At the r2SCAN, with a whole hole level, KHoO2 (R-3m) (element: O, hole: whole) shows an energy of the first inflection in the oxygen K-edge XANES in the full core-hole (FCH) approximation of 532.2 eV, a full-core-hole first-peak position in O 1s XAS of 533.0 eV, an O K-edge XANES first-peak cross section (full core hole) of 1.195 Mb and an energy of the strongest O K-edge peak (full core hole) of 533.0 eV.

At the r2SCAN, with a whole hole level, Y3CuO6 (P-1) (element: O, hole: whole) shows an energy of the first inflection in the oxygen K-edge XANES in the full core-hole (FCH) approximation of 528.3 eV, a full-core-hole first-peak position in O 1s XAS of 528.67 eV, an O K-edge XANES first-peak cross section (full core hole) of 0.375 Mb and an energy of the strongest O K-edge peak (full core hole) of 536.4 eV.

According to r2SCAN, with a whole hole, disilicon dinitride oxide (Cmc21) (element: O, hole: whole) has an energy of the first inflection in the oxygen K-edge XANES in the full core-hole (FCH) approximation of 536.0 eV, a full-core-hole first-peak position in O 1s XAS of 536.5 eV, an O K-edge XANES first-peak cross section (full core hole) of 1.668 Mb and an energy of the strongest O K-edge peak (full core hole) of 536.5 eV.

According to r2SCAN, with a whole hole, Rb2Ba(CO3)2 (R-3m) (element: O, hole: whole) has an energy of the first inflection in the oxygen K-edge XANES in the full core-hole (FCH) approximation of 533.2 eV, a full-core-hole first-peak position in O 1s XAS of 533.6 eV, an O K-edge XANES first-peak cross section (full core hole) of 1.170 Mb and an energy of the strongest O K-edge peak (full core hole) of 539.9 eV.

According to r2SCAN, with a whole hole, Rb2Li2GeO4 (P-1) (element: O, hole: whole) has an energy of the first inflection in the oxygen K-edge XANES in the full core-hole (FCH) approximation of 531.8 eV, a full-core-hole first-peak position in O 1s XAS of 534.7 eV, an O K-edge XANES first-peak cross section (full core hole) of 1.146 Mb and an energy of the strongest O K-edge peak (full core hole) of 534.7 eV.

According to r2SCAN, with a whole hole, Sm3GaO6 (Cmc21) (element: O, hole: whole) has an energy of the first inflection in the oxygen K-edge XANES in the full core-hole (FCH) approximation of 531.7 eV, a full-core-hole first-peak position in O 1s XAS of 532.3 eV, an O K-edge XANES first-peak cross section (full core hole) of 0.871 Mb and an energy of the strongest O K-edge peak (full core hole) of 536.8 eV.